Simulation summary

Nb2SrLi2O7 (space group #63), +1.5% equibiaxial strain in (001), other strain components zero by vdW-DF2 -> theoretical smallest direct gap 1.715 eV
ordered In0.5Ga0.5N (space group #115) by DFT-PBE -> volume 14 Å³ per atom
Zn2HgTe3 (space group I-4m2) by PET-OMat-S (machine-learned potential) -> volume 32 Å³ per atom
Sc5GaN6 (space group C2/m) by MACE-MPA-0 (machine-learned potential) -> volume 11 Å³ per atom